DFT results

compound  space group  functional  result  measured
hexagonal cobalt(II) sulfide  -  r²SCAN+rVV10  density ρ 5.85 g/cm3; energy relative to the most stable decomposition products 93 meV per atom; cohesive energy 4.43 eV per atom; density of states at the Fermi level 0.51 per eV per atom  density = 5.95 g/cm³, cohesive energy = 805 kJ/mol (heats of formation)
(100)-oriented Ca$_2$MgMn$_2$O$_2$N$_2$ surface  I4/mmm, #139  r2SCAN  surface energy per unit area 0.95 J/m^2  -
gadolinium iridium oxide GdIrO$_3$  R$\bar{3}$, #148  r2SCAN  density ρ 10.20 g/cm3; energy relative to the most stable decomposition products 269 meV per atom; cohesive energy 5.98 eV per atom  -
strontium copper carbide SrCuC  P$\bar{1}$, #2  r2SCAN  V/N 17.6 Å3/atom  -